DFT results

tetragonal zirconium trialuminide by optB88-vdW => lattice parameter a 4.016 angstrom, c-axis lattice parameter 17.354 angstrom [lab value: a = 4.01, c = 17.32 Å (tetragonal)]